Q: What does LAK on r2SCAN+rVV10 geometries give for 2H-MoSe$_2$ (P63/mmc) substitutionally doped with rhenium to 6.7×10²⁰ cm⁻³ (4.17% of the molybdenum sites) (ordered uncharged dopants in a bulk layered crystal, r2SCAN+rVV10-optimized lattice of the undoped material, spin-orbit effects ignored) (remark: not checked against measurements; the sampled k-points may miss some valleys)?
A: The height of the Fermi level above the conduction band bottom in the undoped crystal with the same free-electron density and a uniform neutralising background is 0.131 eV.

Q: What does r²SCAN give for P6_3mc ZnO with a substitutional I_O concentration of 5.9×10²⁰ cm⁻³ (1.39% of O sites) (neutral dopants in a periodic supercell, undoped r2SCAN lattice parameters, without SOC) (remark: not checked against measurements)?
A: The penetration of the Fermi level into the rigid conduction band of the undoped host filled with as many electrons is 0.869 eV and the rigid-band density of states at the Fermi level of the undoped host at the same electron concentration is 1.4e+21 per eV per cm³.

Task: estimate the LAK on r2SCAN geometries result for cubic SrTiO3 (Pm-3m) with Cl on 1.23% of the O sites (6.2×10²⁰ cm⁻³) (periodic array of neutral dopants, at the undoped r2SCAN lattice, no spin-orbit coupling) (remark: not checked against measurements; forms that distort the whole host were lower).
Answer: height of the Fermi level above the conduction band bottom in the undoped crystal with the same free-electron density and a uniform neutralising background 0.109 eV

Task: estimate the HSE06 on r2SCAN geometries result for silicon-doped c-BN (F-43m) (Si on 1.56% of B sites, 1.3×10²¹ Si atoms per cm³) (neutral dopants in a periodic supercell, undoped r2SCAN lattice parameters, without SOC) (remark: not checked against measurements).
Answer: height of the Fermi level above the conduction band bottom in the undoped crystal with the same free-electron density and a uniform neutralising background 0.505 eV

Q: What does TASK on r2SCAN geometries give for InSb (F-43m) with S on 1.56% of the Sb sites (2.3×10²⁰ cm⁻³) (periodic array of neutral dopants, at the undoped r2SCAN+rVV10 lattice, no spin-orbit coupling) (remark: not checked against measurements; the sampled k-points may miss some valleys)?
A: The height of the Fermi level above the conduction band bottom in the undoped crystal with the same free-electron density and a uniform neutralising background is 0.898 eV.

Task: estimate the LAK on r2SCAN geometries result for InGaZnO$_4$ (R3m) with [W_Ga] = 7.7×10²⁰ cm⁻³ (6.25% of all Ga sites) (Ga/Zn layer-ordered crystal, charge-neutral dopants repeated periodically, cell at the pristine-host r2SCAN lattice, dopant site 3m, spin-orbit omitted) (remark: not checked against measurements; another form is close in energy, and other methods may prefer it).
Answer: penetration of the Fermi level into the rigid conduction band of the undoped host filled with as many electrons 0.971 eV and rigid-band density of states at the Fermi level of the undoped host at the same electron concentration 1.5e+21 per eV per cm³

Q: What does r²SCAN give for ZnO:Mo (P63mc, [Mo] = 2.6×10²¹ cm⁻³, 6.25% of Zn sites) (neutral-dopant supercell, cell held at the pristine r2SCAN lattice, mirror-only site symmetry, spin-orbit coupling omitted) (remark: not checked against measurements; another form is close in energy, and other methods may prefer it)?
A: The height of the Fermi level above the conduction band bottom in the undoped crystal with the same free-electron density and a uniform neutralising background is 1.785 eV.

Task: estimate the TASK on r2SCAN geometries result for GaSb:S (F-43m, [S] = 1.1×10²¹ cm⁻³, 6.25% of the Sb sublattice) (ordered neutral dopants, r2SCAN+rVV10 lattice parameters of the pristine host, spin-orbit coupling neglected) (remark: not checked against measurements).
Answer: penetration of the Fermi level into the rigid conduction band of the undoped host filled with as many electrons 0.700 eV and rigid-band density of states at the Fermi level of the undoped host at the same electron concentration 5.5e+21 per eV per cm³

Q: What does r²SCAN give for Si3Ge (P-4m2) with Sb on 1.56% of the Ge sites (1.9×10²⁰ cm⁻³) (ordered alloy, periodic array of neutral dopants, at the undoped r2SCAN lattice, no spin-orbit coupling) (remark: not checked against measurements; the sampled k-points may miss some valleys)?
A: The ε$_F$ − ε$_c$ is 0.233 eV.

Task: estimate the LAK on r2SCAN geometries result for Zn$_2$SnO$_4$ (P$_{4122}$), with 6.25% of Zn replaced by Hf (1.5 × 10^21 cm^-3) (ordered neutral dopants, site CN = 6 (O neighbors), undoped-host lattice (r2SCAN), site sym. 2, w/o SOC) (remark: not checked against measurements; another form is close in energy, and other methods may prefer it).
Answer: height of the Fermi level above the conduction band bottom in the undoped crystal with the same free-electron density and a uniform neutralising background 1.916 eV

Q: What does TASK on r2SCAN geometries give for MgZnO$_2$ (Pmc2₁) containing 6.6×10²⁰ cm⁻³ In dopants on Mg sites (In occupancy of 3.12% of the Mg sites) (long-range-ordered alloy, regularly spaced neutral dopants, constrained to the pristine r2SCAN cell, no SO coupling) (remark: not checked against measurements)?
A: The penetration of the Fermi level into the rigid conduction band of the undoped host filled with as many electrons is 0.687 eV and the rigid-band density of states at the Fermi level of the undoped host at the same electron concentration is 1.6e+21 per eV per cm³.

Task: estimate the HSE06 on r2SCAN geometries result for orthorhombic Pmc2₁ MgZnO$_2$ with Sb at 1.3×10²¹ cm⁻³ on 6.25% of Zn sites (ordered alloy, neutral dopant supercell, cell not relaxed after doping (undoped r2SCAN lattice), m site, no spin-orbit) (remark: not checked against measurements; another form is close in energy, and other methods may prefer it).
Answer: penetration of the Fermi level into the rigid conduction band of the undoped host filled with as many electrons 1.103 eV and rigid-band density of states at the Fermi level of the undoped host at the same electron concentration 2.2e+21 per eV per cm³